{"compound": "product complex of the gas-phase silylation MoCp2Cl2 + SiH4 → Mo(SiH3)CpCl2 + CpH", "system": "singlet state", "method": "ωB97X-D3(BJ)", "Mo–C distance (bond broken in the reaction) [Å]": 2.18, "Mayer bond order (MBO) of the Mo–C bond cleaved during the reaction": 2.56, "H–Si distance (bond broken in the reaction) [Å]": 3.13, "Mayer bond order (MBO) of the H–Si bond cleaved during the reaction": 0.00, "distance between the Mo and Si atoms that become bonded in the reaction [Å]": 2.65, "Mayer bond index of the Mo-Si bond that the reaction creates": 0.55}
{"compound": "transition state of the gas-phase protolysis MoCp2Cl2 + HI → MoCpCl2I + CpH", "system": "reaction step 2 of 2 on the singlet potential energy surface", "method": "ωB97X-D3(BJ)", "Mo–C distance (bond broken in the reaction) [Å]": 2.20, "Mayer bond order (MBO) of the Mo–C bond cleaved during the reaction": 2.36, "H–I distance (bond broken in the reaction) [Å]": 2.64, "Mayer bond order (MBO) of the H–I bond cleaved during the reaction": 0.08, "distance between the Mo and I atoms that become bonded in the reaction [Å]": 4.17, "Mayer bond index of the Mo-I bond that the reaction creates": 0.15}
{"compound": "gas-phase ligand exchange Mo(CH2CHCH2)Cp(CO)2 + Al(CH3)3 → Mo(CH3)Cp(CO)2 + Al(CH2CHCH2)(CH3)2", "method": "ωB97X-D3(BJ)", "Mo–C bond distance (reacting bond, first reactant) [Å]": 2.20, "Mayer bond order in reactant 1 of the Mo–C bond involved in the reaction": 1.98, "atomic charge of Mo in the first reactant from Hirshfeld population analysis [e]": 0.38, "length of the reacting Al–C bond in the second reactant [Å]": 1.96, "Mayer bond index for the Al-C bond that reacts in the second reactant": 1.05, "Hirshfeld charge at the Al center of the second reactant [e]": 0.59}